compound & symmetry & system & lab value & method & remark & result \\
\hline
Ti4InSnC2 & P-6m2 & - & - & mTASK & - & density of states N(E) averaged over approximately E_F ± 0.4 eV 0.364 states/eV per atom \\
Ba2LuBiO6 & R-3 & Sn_Bi, 1 in 4 & - & r2SCAN & - & cell spin magnetic moment 0.999 Bohr magnetons; maximum spin magnetic moment on a single atom 0.090 Bohr magnetons \\
H2P2ZrO6 & - & N_O in a sheet, 1 in 18 & - & PBEsol & doubtful & E_vac − E_VBM 6.02 eV \\
HfZr3TiN5 & I4mm & F_N (next to 4 Hf and 2 Zr), 1 in 25 & - & HSE06 & - & density of states N(E) averaged over approximately E_F ± 0.4 eV 0.298 states/eV per atom \\
Sr3MgIn2 & - & slab model of the (110) surface, about 9 Å thick, with Cd for the outermost In & - & HSE06 & - & calculated band-gap energy 0.00 eV \\
Ca2IrAgC & P4/mmm & neutral Xe_i, 30-atom cell, from the pure elements & - & PBEsol & - & formation energy E_f 4.42 eV \\
Ag2GeSTe2 & Cmc2_1 & - & - & r2SCAN+SOC & doubtful: the gap is so narrow that the bands may be inverted & hole effective mass (harmonic mean over directions) 1.058 m0 \\
In3As2Sb(110) & Cmc2_1 & 13.0 Å film & - & HISS & - & calculated band-gap energy 1.45 eV \\
ZnSe & P4_2/mnm & - & ZnSe (F-43m): density 5.265 g/cm³ (CVD) & r2SCAN & - & unit-cell parameter a 6.888 Å; lattice parameter c 4.030 Å; crystallographic density D_x 5.014 g cm⁻³; nearest-neighbor distance averaged over all atoms 2.429 Å; minimum atomic pair distance r_min 2.429 Å \\
W2MoSiC4 & P3m1 & neutral V_C (next to 3 Mo and 1 W), 32-atom cell, from the pure elements & - & SCAN+rVV10 & doubtful: it includes the strain energy of another functional's geometry & formation energy E_f 0.25 eV \\
Mn5Fe2Ni3(110) & Cmmm & 9.3 Å film & - & r2SCAN & doubtful: this method may have relaxed the cell to another structure than the given one & density of states N(E) averaged over approximately E_F ± 0.2 eV 0.396 states/eV per atom; spin polarisation in the vicinity of the Fermi level -11.68 %; maximum spin magnetic moment on a single atom 4.056 Bohr magnetons \\
PbZnTe2 & P3m1 & freestanding sheet, 1 layer & - & PET-OMAD-S+D3(BJ) (machine-learned potential) & - & formation energy from the elements 0.03 eV/atom \\